{"formula": "TiNb2O6", "sg": "P42nm", "xc": "TASK", "computed excess of the least direct gap over the band gap in TASK [eV]": 0.01}
{"formula": "B1 Hf3 N2", "sg": "Cmcm, #63", "xc": "DFT (PBEsol)", "bulk modulus [GPa]": 252}
{"formula": "PbBi2Se4", "sg": "R-3m", "case": "wavelength: 1000, thickness: 2500, diameter: 30, bias: 5, gap: HSE06, bands: semilocal", "xc": "HSE06, with r2SCAN's spin-orbit correction", "computed band gap in the photodiode [eV]": 0.27}
{"formula": "Ba3SrTa2O9", "sg": "P63/m", "xc": "hybrid DFT (HSE06)", "computed least direct gap [eV]": 5.85, "density [g/cm³]": 6.73, "energy above competing phases [meV/atom]": -26}
{"formula": "F3 Fe1 Li1", "sg": "Cmc2₁, #36", "xc": "r2SCAN+U", "free path beyond which half of the heat is carried at 300 K by the Boltzmann equation in r2SCAN+U [nm]": 13.9, "share of the heat-carrying phonons' scattering that is by four-phonon collisions at 300 K by the Boltzmann equation in r2SCAN+U [%]": 11.9}
{"formula": "Ho2SnI2", "sg": "P-3m1", "xc": "hybrid DFT (HSE06)", "remark": "4f levels left out", "computed least direct gap [eV]": 0.79, "computed band gap with spin-orbit coupling [eV]": 0.06}
{"formula": "Fe1 O6 Sb1 V1", "sg": "P4₂nm, #102", "xc": "r2SCANh", "net magnetic moment [μB per atom]": 0.0}
{"formula": "Er2Fe3Al", "sg": "R-3m", "xc": "phonons alone in PBEsol, with the spins held in order, at 300 K", "phonon-limited mean free path of electrons at 300 K [nm]": 3.2, "phonon-limited resistivity at 300 K [μΩ cm]": 64.42}